Calculated properties

Compound, Symmetry, System, Functional, Remark, Result, observed
Cd8SeTe7, Pmm2, -, LDA, -, volume per atom 32.7 Å3/atom, -
h-triiron tetraoxide, Cmcm, -, r²SCAN, not the ground state, net spin moment 2.00 μB/atom, "Fe3O4 (magnetite, Fd-3m): saturation moment per atom = 0.586 μB (0 K)"
LiBaPb3B3N6, R-3m, -, AM05, -, volume per atom 15.2 Å3/atom, -
SrAg3Al2 intermetallic, P6/mmm, uniaxial [0001] strain of -3%, AM05, -, calculated band gap 0.00 eV, -
UCu2P2O10, C2/m, -, GGA-PBEsol, -, elastic-constant Debye temperature TD 359.8 K, -
FeCo10Ni intermetallic, Pmm2, under 20 GPa, PBEsol+DMFT, -, maximum long-time d-shell magnetic moment in the paramagnetic phase 0.972 μB; largest instantaneous d-shell magnetic moment 2.039 μB; effective mass enhancement 1.849, -
C4H8N2S2, C2/c, under 6 GPa, PBEsol+D3(BJ), -, electron effective mass 1.63 m0, -
Cu2InAlO4, P2/m, -, GGA-PBEsol, doubtful, mean high-frequency relative permittivity 5.495; direction-averaged n(0) 2.344, -
nickel tungsten arsenide (NiWAs2), P6_3/mmc, at the lattice parameters of NiWP2, PBEsol+DMFT, -, calculated band gap 0.00 eV, -
CrMn2Co, Fm-3m, +1.6% biaxial strain in the (110) plane, LDA, doubtful, orbital magnetic moment of the most magnetic element 0.019 μB; total energy per atom referenced to zero strain 7.015 meV per atom; average in-plane stress (σxx + σyy)/2 (tensile > 0) 6.460 GPa, -
In5P2Sb3, Immm, shear strain of +2.25% between the [100] and [001] directions, PET-MAD-S 1.6 (machine-learned potential), -, total energy per atom referenced to zero strain 1.500 meV per atom; shear component of the stress tensor 0.867 GPa, -
Lu2C3N6, C2/m, -, GGA-PBEsol, -, electron effective mass 0.76 m0, -
hafnium tungsten nitride (Hf4WN4), I4/m, under biaxial strain of +1.2% in the (100) plane, r²SCAN, -, cell parameter along the c axis 4.564 Å; density 14.21 g/cc; mean NN distance 2.192 Å; shortest W–X distance (X in the first shell) 2.220 Å; maximum first-shell bond length around tungsten 2.258 Å; lattice strain perpendicular to the (100) planes -0.735 %, -
1T-hafnium(IV) sulfide, -, uniaxial [0001] strain of -2%, rev-vdW-DF2, -, hole effective mass mh* harmonically averaged over directions 0.620 m0; total energy per atom referenced to zero strain 1.416 meV per atom; axial stress under uniaxial loading (tensile positive) -0.921 GPa, -
strontium magnesium gold silicide (SrMg2Au2Si2), R-3m, -, optB88-vdW, -, density of states within about 0.2 eV of the Fermi energy 0.215 states/eV per atom, -
tungsten aluminum sulfide (WAlS4), C2/m, -, GGA-PBEsol, -, volume per atom 17.7 Å3/atom, -
C2As2F12N2Te4, P2_1/c, -, LDA, -, electron effective mass 2.32 m0, -
indium aluminum arsenide (In4AlAs5), Cm, -, r²SCAN, -, heat of formation -0.43 eV atom⁻¹, -
C7H5I2NO2, P-1, -, rVV10, without LO-TO splitting, maximum zone-center phonon frequency (no LO-TO splitting) 3402 cm⁻¹, -
indium gallium phosphide (In2Ga3P5), Cm, uniaxial [010] strain of -1.2%, r²SCAN, -, hole effective mass mh* harmonically averaged over directions 0.222 m0; total energy per atom referenced to zero strain 1.281 meV per atom; axial stress under uniaxial loading (tensile positive) -1.489 GPa, -
BaSrMgS2I2, I4mm, -, PET-OMat-S (machine-learned potential), -, volume per atom 31.4 Å3/atom, -
double perovskite NaLa2TaO6, -, -, mTASK, -, electron effective mass 2.82 m0, -
vanadium titanium rhenium sulfide (V2TiReS8), Pm, -, r2SCAN+D3(BJ), -, density of states within about 0.4 eV of the Fermi energy 0.456 states/eV per atom, -
Lu4FeMg3, P4/mmm, -, r²SCAN, -, volume per atom 23.5 Å3/atom, -
W3Co2Al3 intermetallic, P-62m, -, GGA-PBEsol, -, single-crystal elastic constant C33 419.9 GPa; single-crystal elastic constant C44 97.26 GPa; polycrystalline Poisson's ratio ν (Hill average) 0.353; longitudinal sound velocity vl (polycrystalline) 5.229 km s⁻¹; transverse elastic wave velocity in the polycrystal 2.493 km s⁻¹; elastic-constant Debye temperature TD 345.4 K, -
NbCoNiCu, Pmmm, -, r²SCAN, -, density of states within about 0.2 eV of the Fermi energy 1.208 states/eV per atom; average band velocity magnitude at EF 2.212 10⁵ m/s; G_VRH 51.84 GPa; VRH Young's modulus 143.8 GPa; polycrystalline Poisson's ratio ν (Hill average) 0.387; longitudinal sound velocity vl (polycrystalline) 5.531 km s⁻¹, -
Zn2P2O7 (dizinc pyrophosphate), P2_1/c, -, GGA-PBEsol, -, electron effective mass 0.42 m0, -
TiSHI, R3m, -, HSE06+D3, -, calculated band gap 1.51 eV, -
TaCr2Ga intermetallic, P4/mmm, -, PET-OMat-S (machine-learned potential), -, G_VRH 84.02 GPa; VRH Young's modulus 211.0 GPa; single-crystal elastic constant C11 231.3 GPa; single-crystal elastic constant C12 68.17 GPa; single-crystal elastic constant C13 115.2 GPa; single-crystal elastic constant C33 246.0 GPa, -
CsKGe2Bi2, P3m1, -, GGA-PBEsol, -, heat of formation -0.18 eV atom⁻¹, -
Co3PdNi4 intermetallic, C2/m, under biaxial strain of +2% in the (100) plane, GGA-PBEsol, -, net spin moment 1.01 μB/atom, -
lanthanum phosphide (La2P), I4/mmm, under biaxial strain of -0.75% in the (001) plane, LDA, -, volume per atom 26.0 Å3/atom, -